DFT results

orthorhombic ordered PtCd0.5Zn0.5 (space group Pmmm, #47), constrained to the Pt2AgZn lattice; GGA-PBEsol; electron-phonon coupling parameter 0.152; electronic MFP λ_e (T = 300 K) 34.00 nm
tetragonal calcium copper oxide CaCuO2 (space group P4/mmm, #123), (110) plane strained biaxially by +0.8%; GGA-PBEsol; electron-phonon coupling parameter 0.117; electronic MFP λ_e (T = 300 K) 30.07 nm
orthorhombic intermetallic NiCu2Al3 (space group Cmmm, #65), constrained to the PtCu2Al3 lattice; GGA-PBEsol; electron-phonon coupling parameter 0.399; electronic MFP λ_e (T = 300 K) 14.63 nm
orthorhombic intermetallic PtZn3 (space group Pmm2, #25); r2SCAN meta-GGA; electron-phonon coupling parameter 0.437; electronic MFP λ_e (T = 300 K) 11.32 nm
orthorhombic intermetallic TaPt2 (space group Cmcm, #63); r2SCAN meta-GGA; electron-phonon coupling parameter 0.413; electronic MFP λ_e (T = 300 K) 8.037 nm
orthorhombic lanthanum germanide LaGe (space group Pnma, #62); GGA-PBEsol; electron-phonon coupling parameter 0.518; electronic MFP λ_e (T = 300 K) 2.947 nm
LaGaZn (space group C2/m); r2SCAN meta-GGA; electron-phonon coupling parameter 0.298; electronic MFP λ_e (T = 300 K) 7.344 nm
orthorhombic intermetallic AgAl7 (space group Pmmm, #47); r2SCAN meta-GGA; electron-phonon coupling parameter 0.478; electronic MFP λ_e (T = 300 K) 15.00 nm
orthorhombic intermetallic CaLiAuAl (space group Cmc21, #36); r2SCAN meta-GGA; electron-phonon coupling parameter 0.369; electronic MFP λ_e (T = 300 K) 8.015 nm
WNbC2 (space group Amm2); r2SCAN meta-GGA; electron-phonon coupling parameter 0.739; electronic MFP λ_e (T = 300 K) 3.030 nm
orthorhombic niobium sulfide NbS (space group Cmcm, #63); GGA-PBEsol; electron-phonon coupling parameter 1.095; electronic MFP λ_e (T = 300 K) 2.469 nm
cubic hafnium ruthenium boride Hf2Ru6B (space group Fm-3m, #225), constrained to the Nb2Ru6B lattice; GGA-PBEsol; electron-phonon coupling parameter 0.936; electronic MFP λ_e (T = 300 K) 3.140 nm
tetragonal intermetallic Sc3TiIr4 (space group P4/mmm, #123); r2SCAN meta-GGA (remark: doubtful); electron-phonon coupling parameter 0.271
cubic intermetallic Ta3Ru (space group Pm-3n, #223), constrained to the Mo3Ru lattice; GGA-PBEsol; electron-phonon coupling parameter 0.387; electronic MFP λ_e (T = 300 K) 6.008 nm
orthorhombic intermetallic TaMo7 (space group Cmmm, #65); r2SCAN meta-GGA; electron-phonon coupling parameter 0.317; electronic MFP λ_e (T = 300 K) 16.03 nm
orthorhombic titanium tungsten boride TiWB2 (space group Amm2, #38); GGA-PBEsol; electron-phonon coupling parameter 0.184; electronic MFP λ_e (T = 300 K) 17.97 nm
Ta2VGeSi5 (space group C2); r2SCAN meta-GGA; electron-phonon coupling parameter 0.395; electronic MFP λ_e (T = 300 K) 6.209 nm
Ba2ZrTaO6 (space group Fm-3m), on the lattice of Ba2TiTaO6; GGA-PBEsol; electron-phonon coupling parameter 0.186; electronic MFP λ_e (T = 300 K) 17.91 nm
B20 PdGa; GGA-PBEsol; electron-phonon coupling parameter 0.238; electronic MFP λ_e (T = 300 K) 12.84 nm
cubic titanium gallium silicide Ti6GaSi (space group Pm-3, #200); GGA-PBEsol (remark: doubtful); electron-phonon coupling parameter 0.984; electronic MFP λ_e (T = 300 K) 1.044 nm
cubic intermetallic NiAg7 (space group Fm-3m, #225); r2SCAN meta-GGA; electron-phonon coupling parameter 0.095; electronic MFP λ_e (T = 300 K) 45.76 nm
cubic intermetallic LuZn (space group Pm-3m, #221), constrained to the ZrZn lattice; GGA-PBEsol; electron-phonon coupling parameter 0.601; electronic MFP λ_e (T = 300 K) 2.627 nm
orthorhombic tantalum titanium carbide Ta2TiC3 (space group Immm, #71); r2SCAN meta-GGA; electron-phonon coupling parameter 0.620; electronic MFP λ_e (T = 300 K) 5.413 nm
cubic intermetallic LuRu2 (space group Fd-3m, #227); GGA-PBEsol (remark: doubtful); electron-phonon coupling parameter 0.792; electronic MFP λ_e (T = 300 K) 2.389 nm
orthorhombic intermetallic CoNi2RhAl4 (space group Pmmm, #47); r2SCAN meta-GGA; electron-phonon coupling parameter 0.233; electronic MFP λ_e (T = 300 K) 15.63 nm
orthorhombic silver copper oxide AgCuO2 (space group Pmmm, #47); GGA-PBEsol; electron-phonon coupling parameter 0.655; electronic MFP λ_e (T = 300 K) 3.426 nm
tetragonal intermetallic Hf3Ni (space group P4/mmm, #123); GGA-PBEsol (remark: doubtful); electron-phonon coupling parameter 0.588
cubic intermetallic IrCu3 (space group Pm-3m, #221); r2SCAN meta-GGA; electron-phonon coupling parameter 0.260; electronic MFP λ_e (T = 300 K) 8.632 nm
cubic intermetallic Hf3Rh (space group Fm-3m, #225); GGA-PBEsol (remark: doubtful: two programs disagree under PBEsol); electron-phonon coupling parameter 0.964
orthorhombic intermetallic SrAg2GaIn (space group Imm2, #44); r2SCAN meta-GGA; electron-phonon coupling parameter 0.424; electronic MFP λ_e (T = 300 K) 8.887 nm
orthorhombic intermetallic MoW2 (space group Cmme, #67), constrained to the TaW2 lattice; r2SCAN meta-GGA; electron-phonon coupling parameter 0.337; electronic MFP λ_e (T = 300 K) 13.57 nm
orthorhombic intermetallic IrRh3 (space group Pmmm, #47); GGA-PBEsol; electron-phonon coupling parameter 0.374; electronic MFP λ_e (T = 300 K) 7.463 nm